Simulation summary

Crystal & Case & Theory & Remark & Offset of the solid's Fermi-referenced Ru 3d binding energy from the vacuum-referenced Ru 3d ionization energy of gaseous RuO₄ [eV] \\
\hline
Ru/a-Al₂O₃/Ru junction with (0001)-oriented electrodes & mean line of the regular Ru atoms inside the electrode in a stack & r2SCAN ΔSCF & one small model of the interface; the stack has a lower, rebuilt form & -15.13 \\